| Crystal | Space group | Case | Theory | Remark | Result |
|---|---|---|---|---|---|
| Y2Cu(SO4)2(TeO3)2 | P-1, no. 2 | - | Boltzmann equation in r2SCAN+U | without scattering by spins | κ_L,max/κ_L,min (r2SCAN+U, 300 K) 1.8; lattice thermal conductivity along the least conductive direction at 300 K (r2SCAN+U) 1.62 W/m-K; directionally averaged κ_L at 300 K (BTE, r2SCAN+U) 2.31 W/m-K |
| MnPtO4 | P21212 | - | r2SCAN+U | - | bulk modulus B_0 233 GPa |
| K2HfO3 | Cmcm, no. 63 | - | r2SCAN0 | without LO-TO splitting | highest-frequency Γ mode without LO–TO splitting 766 cm^-1 |
| ScTiN2 | C2/m, no. 12 | - | DFT-r2SCAN | - | E_form -2.1 eV/atom |
| palladium disulfide | P21/c, no. 14 | temperature: 600, bands: hse06, carriers: electrons, doping: 19 | strained cells' levels (r2SCAN, without spin-orbit coupling) | - | electron deformation potential 3.1 eV |
| MgTaN2 | R-3m, no. 166 | - | r2SCAN, from the optical spectrum | - | ħω_p (Drude) 5.63 eV |
| FeCo3Be4 | Im-3m, no. 229 | - | DFT-r2SCAN | - | bulk modulus B_0 195 GPa |
| Ca2AlSbO6 | P21/c, no. 14 | (001) slab | DFT-r2SCAN | - | γ_surf 1.5 J m⁻² |
| KCdBr3 | R-3, no. 148 | - | r2SCAN+rVV10 | - | E_form -1.4 eV/atom |
| YAg2Zn2GaTe2O12 | I41/acd, no. 142 | - | DFT-HSE06 | - | computed energy gap 2.2 eV |
| YScH | P63/mmc, no. 194 | - | DFT-r2SCAN | - | V/N 20 Å³ per atom |
| Zr6CuCd2 | P-62m, no. 189 | - | DFT-PBEsol | - | magnetic moment 0.0 Bohr magnetons per atom |
| CaN4 | Pnma, no. 62 | - | DFT-r2SCAN | - | density 2.52 g cm⁻³; energy relative to the most stable decomposition products 92 meV atom⁻¹; E_coh per atom 4.55 eV/atom |
| YTiRuO6 | Pmn21, no. 31 | - | DFT-r2SCAN | - | bulk modulus B_0 194 GPa |
| NaBiSb | P-6m2, no. 187 | - | r2SCAN+rVV10 | - | magnetic moment 0.0 Bohr magnetons per atom |
| PbPt3O6 | Cmmm, no. 65 | - | DFT-HSE06 | - | computed energy gap 0.3 eV |
| yttrium hafnate pyrochlore | - | - | r2SCAN, of the electrons alone, at long wavelengths | - | birefringence 0.000; refractive index 2.049 |
| AlCrF6 | R-3, no. 148 | temperature: 300 | DFT-HSE06 | without scattering by spins | κ_L along the highest-κ_L direction (BTE, HSE06, 300 K) 14.57 W/m-K; HSE06-BTE average κ_lat at 300 K with no isotope scattering 11.65 W/m-K; a-axis lattice thermal conductivity at 300 K (BTE, HSE06) 10.18 W/m-K; κ_L along b at 300 K (BTE, HSE06) 10.18 W/m-K; c-axis lattice thermal conductivity at 300 K from the Boltzmann transport equation with HSE06 14.57 W/m-K |
| LaTcO5 | I41/amd, no. 141 | - | DFT-r2SCAN | - | density 4.19 g cm⁻³; energy relative to the most stable decomposition products 18 meV atom⁻¹; E_coh per atom 5.79 eV/atom |
| As2Te2Se | R-3m, no. 166 | - | r2SCAN+rVV10 | - | density 6.03 g cm⁻³; energy relative to the most stable decomposition products 2 meV atom⁻¹; E_coh per atom 2.82 eV/atom |
| Li4Au2InSn | P-4m2, no. 115 | - | DFT-r2SCAN | - | bulk modulus B_0 63 GPa |
| Li2BeGeS4 | Pna21, no. 33 | - | DFT-r2SCAN | - | V/N 18 Å³ per atom |
| NbTeS4 | P21/c, no. 14 | NM calculation | vdW-DF3-opt2 | - | E_form -0.5 eV/atom |
| RhIrO4 | Cmmm, no. 65 | - | DFT-r2SCAN | - | density 9.46 g cm⁻³; energy relative to the most stable decomposition products -9 meV atom⁻¹; E_coh per atom 4.97 eV/atom; Fermi-level density of states 0.40 per eV per atom |